Simulation summary

| formula | symmetry | theory | formation energy [eV atom⁻¹] |
|---|---|---|---|
| KAgSiO3 | No. 15 | DFT (r2SCAN) | -1.9 |